1. CoCp2 adsorbed on bare Cu(100), adsorbed without dissociation, 0.99/nm²: r2SCAN+rVV10 (remark: this method missed its lab check) adsorption energy, defined as E(adsorbate/surface) − E(surface) − E(free adsorbate) -1.23 eV
2. Si-terminated NbSi₂(10-12) with 13.7 Si per nm² preadsorbed plus adsorbed atomic F, 1.53 nm² of surface per periodic cell: r2SCAN+rVV10//rev-vdW-DF2 (remark: the same calculation in rev-vdW-DF2 missed its lab check on clean surfaces; the surface itself rearranges; the layer has a lower arrangement that the search missed) energy of adsorption (negative = exothermic) -5.45 eV, adsorption energy relative to that on the clean surface (positive = destabilized) -0.37 eV
3. SiCl₄ on the Si-terminated (112) surface of tetragonal MoSi₂ bearing 4.0 PF₃ species per nm², 1.24 nm² of surface per periodic cell: rev-vdW-DF2 (remark: this method missed its lab check on clean surfaces; the surface itself rearranges; the layer rearranges into a lower form than its reference; an adsorbed state may be short-lived; the layer has a lower arrangement that the search missed; the search may have missed a lower arrangement of the layer) energy of adsorption (negative = exothermic) -0.33 eV, adsorption energy relative to that on the clean surface (positive = destabilized) 0.08 eV
4. Al(N(CH3)2)3 adsorbed on Al-terminated θ-CuAl2(001) precovered with 15.9 Al per nm², 1.83 nm² of surface per periodic cell: optB88-vdW//rev-vdW-DF2 (remark: the same calculation in rev-vdW-DF2 missed its lab check on clean surfaces; an adsorbed state may be short-lived) energy of adsorption (negative = exothermic) -2.80 eV, adsorption energy relative to that on the clean surface (positive = destabilized) 0.00 eV
5. SiH₃(NiPr₂) on clean GaN(10-10), adsorbed without dissociation, 1.01/nm²: HSE06-D3//r2SCAN+rVV10 (remark: not checked against measurements; at best metastable, as a reacted form is lower in r2SCAN+rVV10) adsorption energy, defined as E(adsorbate/surface) − E(surface) − E(free adsorbate) -1.51 eV
6. PH₃ on Ge(111) terminated by one H atom per surface Ge atom, adsorbed without dissociation, 0.80/nm²: RPBE-D3//r2SCAN+rVV10 (remark: not checked against measurements) adsorption energy, defined as E(adsorbate/surface) − E(surface) − E(free adsorbate) -0.14 eV
7. acetic acid adsorbed on β-Si3N4(0001) with 6.0 Si-H and 6.0 NH per nm², adsorbed without dissociation, 0.67/nm²: r2SCAN+rVV10 (remark: not checked against measurements) adsorption energy, defined as E(adsorbate/surface) − E(surface) − E(free adsorbate) -0.56 eV
8. NF₃ on the fluorinated (111) surface of bixbyite In₂O₃ carrying 3.4 bridging F atoms per nm², adsorbed without dissociation, 0.56/nm²: rev-vdW-DF2//r2SCAN+rVV10 (remark: not checked against measurements; at best metastable, as a reacted form is lower in r2SCAN+rVV10) adsorption energy, defined as E(adsorbate/surface) − E(surface) − E(free adsorbate) -0.27 eV
9. cyclic CH(CH₂CH₃)CH₂CH₂CH₂CH₂ adsorbed on Al-terminated Ni₂Al₃(10-11): rev-vdW-DF2 (remark: this method missed its lab check) energy of adsorption (negative = exothermic) -0.58 eV, energy of formation from CH₄(g) and H₂(g) 4.05 eV
10. CoCl₂ on Si-terminated CoSi₂(111) with 5.4 Co atoms per nm² preadsorbed, 1.12 nm² of surface per periodic cell: RPBE//rev-vdW-DF2 (remark: the same calculation in rev-vdW-DF2 missed its lab check on clean surfaces) energy of adsorption (negative = exothermic) -2.85 eV, adsorption energy relative to that on the clean surface (positive = destabilized) -0.48 eV
11. CH3CH2OH adsorbed on clean InAs(110), adsorbed without dissociation, 0.64/nm²: RPBE-D3//r2SCAN+rVV10 (remark: the same calculation in r2SCAN+rVV10 missed its lab check) adsorption energy, defined as E(adsorbate/surface) − E(surface) − E(free adsorbate) -0.74 eV
12. TiCpCl3 adsorbed on Al-terminated Al3Ti(110) precovered with 8.6 Cl per nm², 1.4 nm² of surface per periodic cell: RPBE//rev-vdW-DF2 (remark: the same calculation in rev-vdW-DF2 missed its lab check on clean surfaces; the surface itself rearranges; an adsorbed state may be short-lived; may include a further rebuilding of the surface; the layer is metastable) energy of adsorption (negative = exothermic) 0.68 eV